PBE0-D3(BJ)//ωB97X-D3(BJ) gives dissociative electron attachment to gas-phase HfOBr yielding O⁻ and HfBr (remark: not checked against measurements) a thermochemical reaction threshold ΔE(0 K) of 6.22 eV.
HSE predicts that the O-site Cl dopant in low-density a-InGaZnO4 (5.53 g/cc) (O site, original bond lengths 1.86 Å (Ga), 1.96 Å (Zn), 2.11 Å (In)) (remark: a learned potential made the glass; not checked against measurements; one site in one model) has an Ec − ε(+/−) of -0.24 eV.
rev-vdW-DF2 on r2SCAN+rVV10 geometries predicts that the reaction Si-O + NH3 → Si-NH2 + H-O of one molecule with one Si-O bond in amorphous phase of Si4O5N2 (one representative site, d(Si–O) = 1.62 Å, ∠Si–O–Si = 124°, attacked Si bound to 3 O + 1 N, leaving O to 2 Si) (remark: not checked against measurements; a learned potential made the glass) has an initial-state energy (molecule next to the bond) referenced to the free gas and the bare glass of -0.18 eV.
r2SCAN + transition-state theory predicts that V_O in a-In2O3 (number of atoms: 180, sample index: 3) (remark: a learned potential made the glass; not checked against measurements) has a diffusion activation energy of the defect (charge state +2, 100–400 °C) of 1.16 eV and a log D0 (base 10, D0 in cm²/s) from the Arrhenius relation D = D0 exp(-Ea/kT), q = +2, 100 to 400 °C of -1.8.
HSE06 on r2SCAN+rVV10 geometries predicts that GaN:Lu (50 cat%), layered hexagonal structure with the layers fixed flat (σ = 0, single SQS configuration, Ga24Lu24N48) (remark: not checked against measurements) has a ΔE vs. wurtzite (B4) of 138.2 meV per formula unit.
r2SCAN+rVV10 gives Al-doped rutile TiO2 with 2 Al replacing Ti and 1 O vacancy per 8 formula units (film orientation: (101), biaxial strain: +1%, space group: P1, configuration: lowest in energy found) (remark: not checked against measurements) a mean Al–X distance (X = bonded atom) of 1.880 Å, a length of the shortest bond to any aluminum atom of 1.781 Å, an effective coordination number of Al of 5.4, a maximum displacement d_max of Al from its ideal site of 0.28 Å, a mean Ti–X distance (X = bonded atom) of 1.930 Å and a length of the shortest bond to any titanium atom of 1.751 Å.
r2SCAN ΔSCF on r2SCAN+rVV10 geometries predicts that an F atom (bonded to Hf) of intact adsorbed HfF4 on hydroxylated (0001) surface of α-Al2O3 with a bridging OH density of 15.3 nm⁻² (surface concentration Γ = 0.73 nm⁻²) (remark: not checked against measurements) has an EB(F 1s) − EB(F 1s, F bonded to Hf in HfF4 gas) of -5.08 eV, an initial-state contribution to the fluorine 1s chemical shift from fluorine bonded to hafnium in HfF4 vapour of -4.10 eV and a screening term in ΔEB(F 1s) relative to Hf-bound F in HfF4(g) of -0.98 eV.
r2SCAN ΔSCF on r2SCAN+rVV10 geometries predicts that an N atom (bonded to 2 C and Si, and to Ti of the surface; one of 2 alike) of intact adsorbed SiH2(NEt2)2 on bare C54-TiSi2(001) (coverage 0.64 per nm²) (remark: not checked against measurements; the thin slab distorts; the surface is metastable, as it has a lower form; partly dissociated, with a bond stretched by over 18%) has a core-level N 1s binding-energy shift (relative to N bonded to 2 C and Si in gaseous SiH2(NEt2)2, after adding the adsorbate-free surface's work function) of -1.53 eV, an initial-state part of the N 1s shift (relative to N bonded to 2 C and Si in gaseous SiH2(NEt2)2, after adding the adsorbate-free surface's work function) of 0.89 eV and a final-state (screening) part of the N 1s shift (relative to N bonded to 2 C and Si in gaseous SiH2(NEt2)2, after adding the adsorbate-free surface's work function) of -2.42 eV.
r2SCAN+rVV10 predicts that a single O adatom on W(110) (remark: not checked against measurements) has an energy change on adsorbing an isolated atom on the surface (negative if bound) of -7.316 eV.
r2SCAN+rVV10 predicts that the reaction Si-F + HCl → Si-Cl + HF of one molecule with one Si-F bond in fluorosilicate glass (SiOF) with 7% F (modelled as Si36F8O68) (at one 1.58 Å bond picked as typical, with the attacked Si bonded to F at 1.58, O at 1.60, O at 1.60 and O at 1.63 Å, and the leaving F to 1 Si, at the transition state) (remark: the glass is a bond-switching model) has a magnitude of the imaginary frequency with all other glass atoms fixed of 443 cm-1, a Si–F distance (attacked atom to leaving atom) of 1.82 Å, a distance of the molecule's chlorine atom from the attacked silicon atom of 2.40 Å, a distance between the attacking molecule's chlorine and the transferring hydrogen of 1.50 Å and an internuclear distance r from the migrating H to the leaving-group F of 1.21 Å.
rev-vdW-DF2 on r2SCAN+rVV10 geometries predicts that one H2 molecule in amorphous sp² network of BN (bottleneck geometry for a single cell: centre to nearest atom of the empty glass 1.66 Å, ring composition 7 B and 7 N, shortest guest–glass separation H···N 1.98 Å) (remark: not checked against measurements; the glass is a bond-switching model; bonds of the glass change; for the intact gas, which may also react with the glass) has a permeation activation energy EP (maximum along the most favorable pathway through the glass, measured from the free gas) of 1.19 eV and a percolation barrier for diffusion through the glass, measured from the deepest site of 1.38 eV.
rev-vdW-DF2 predicts that BuPO3H2 adsorbed on Mo(110), with half a layer of O in threefold hollows (2×1) (coverage 0.55 × 10¹⁴ cm⁻², molecular state) (remark: not checked against measurements; at best metastable, as a reacted form is lower in r2SCAN+rVV10) has an E_ads (negative for stable adsorption) of -2.17 eV.
transition-state theory on r2SCAN on r2SCAN+rVV10 geometries predicts that one H2 molecule in hydrogen-free a-SiOC containing 9 at.% carbon (Si42C10O64 cell) (remark: not checked against measurements; the glass is a bond-switching model; uncertain by an order of magnitude or more; a real film may be far more permeable) has a dilute-gas permeability at 25 °C (log10 of the value in mol/(m s Pa), median of 5 cells) of -18.4, a dilute-gas permeability at 200 °C (log10 of the value in mol/(m s Pa), median of 5 cells) of -16.5, a dilute-gas permeability at 400 °C (log10 of the value in mol/(m s Pa), median of 5 cells) of -15.4 and a dilute-gas permeability at 900 °C (log10 of the value in mol/(m s Pa), median of 5 cells) of -14.3.
HSE predicts that a Ru-for-Zr substitution in monoclinic zirconium(IV) oxide (overall spin moment 0 μB when the defect charge is -2, 1 μB when it is -3) (remark: a lower electronic state was found; one charge is never the lowest (negative U); from an extrapolated curve; such values missed their lab check) has a relaxation energy in charge state -3, from the equilibrium geometry of charge state -2 of 2.12 eV.
HSE06 (partly with r2SCAN force constants) + T-matrix and Boltzmann transport gives a Ta substitutional in elemental silicon (1 × 10²⁰ cm⁻³ neutral defects, each with 1 unpaired spin) (remark: the same calculation in r2SCAN missed its lab check; leaves out scattering by the defect's spin or reorientation; rough, as its electronic state depends on the k-points) a 300 K lattice thermal conductivity with phonon MFPs boundary-limited to 20 nm of 12.5 W m⁻¹ K⁻¹, a 300 K lattice thermal conductivity with phonon MFPs boundary-limited to 100 nm of 22.2 W m⁻¹ K⁻¹ and a 300 K lattice thermal conductivity with phonon MFPs boundary-limited to 1000 nm of 30.5 W m⁻¹ K⁻¹.
r²SCAN gives Ta at the Σ11 (113)[1-10] symmetric tilt grain boundary in fcc Ir (1.17 solute atoms/nm²) (remark: this method missed its lab check) a segregation energy at the most favorable segregation site, referenced to the lowest-energy bulk Ir site (negative means segregation is favorable) of -0.07 eV.